DFT results

At the r2SCAN level, the (010) face of ordered Hf0.5Ti0.5NbC2 (space group #12) (film thickness 6.3 Å) shows an E_vac − EF of 3.78 eV.

At the PBE level, NbAsI (space group Cm) shows a mean separation ⟨d⟩ between iodine and its 2 closest neighbors of 2.838 Å.

According to HSE06@PBE, the (001) face of rock salt NY (space group #225) (film thickness 9.7 Å) has an electron affinity (EA) of 2.49 eV.

At the rev-vdW-DF2 level, a neutral Nb vacancy in B2NbTi (space group #38) (periodic cell with 28 atoms) shows a DOS within ~0.4 eV of EF of 0.486 states/eV per atom.

At the PBEsol level, a (110) slab of AsGa (≈10 Å thick, As → Sb substitution at the outermost As sites) shows an ionisation energy of 4.45 eV.

According to PBEsol, Co7Ir3 (space group #156) has a DOS within ~0.4 eV of EF of 1.137 states/eV per atom, a spin polarization near the Fermi level of -21.80 % and a largest on-site spin moment of 1.640 Bohr magnetons.

According to PBE, H4K4NiPt (space group #123) (remark: doubtful: the gap is so narrow that the bands may be crossed or inverted) has a calculated minimum direct energy gap of 0.079 eV.

According to PBEsol, a (010) film of InI (about 12 Å thick, with Tl for the outermost In) has an electron affinity (EA) of 2.90 eV.

At the MACE-MPA-0 (machine-learned potential) level, a neutral Ga-on-Al antisite (site 1 of 4) in ordered Ga0.5Al0.5P0.875As0.125 (space group #156) (48-atom host supercell, chemical potentials taken from the elemental phases) shows a formation energy of 0.40 eV.

At the PBE+rVV10L level, a Pb atom occupying a Tl lattice site (next to 6 Br) in Br2ClTl3 (space group #187) (-2.4% biaxial strain in the (0001) plane (indexed on the ordered cell), 1 in 12) (remark: doubtful) shows a total spin magnetic moment of the cell of 0.339 Bohr magnetons and a largest on-site spin moment of 0.099 Bohr magnetons.

At the vdW-DF2 level, the (11-20) face of Ga2NP (space group #156) (film thickness 5.3 Å) (remark: doubtful: it includes the strain energy of another functional's geometry) shows a surface energy γ of 0.54 J/m^2.

At the r2SCAN level, the (111) face of simple cubic Ge (film thickness 4.6 Å) (remark: doubtful) shows a DOS within ~0.2 eV of EF of 0.404 states/eV per atom.